Simulation summary

| formula | case | method | remark | length of the Ge–H bond [Å] | internuclear distance of the germanium-germanium bond [Å] | interatomic distance of the Ge-N bond (substrate to adsorbate) [Å] |
|---|---|---|---|---|---|---|
| Ge(100)-(2×1) with every dimer capped by one OH and one H, the OH groups aligned on one side of the row | surface Ge atom (bonded to H and 2 Ge, and to N of the adsorbate; 1.7 Å below the adsorbate-free surface's top heavy atom) beside reacted NF3 (split into F2N (on Ge) and F (on Ge)), 0.78 nm⁻² coverage | r2SCAN+rVV10 | other products may be lower | 1.53 | 2.43 | 1.97 |